{"formula": "K2PdSb2", "sg": "Cmcm", "case": "(021) surface", "xc": "r2SCAN+rVV10", "WF [eV]": 2.96}
{"formula": "Ga7AlSb8", "sg": "F-43m", "xc": "derived from HSE06, and from the study of doping limits (r2SCAN+rVV10, against HSE06's band edges)", "separation of the n-type and p-type Fermi-level pinning energies [eV]": 1.84}